Crystal  Space group  Case  Functional  Surface energy σ [J/m^2]
rhombohedral calcium nitride bromide (Ca$_{2}$NBr)  R$\bar{3}$m, #166  (11$\bar{2}$0) surface, thickness t = 7.3 Å  SevenNet-l3i5 (machine-learned potential)  0.63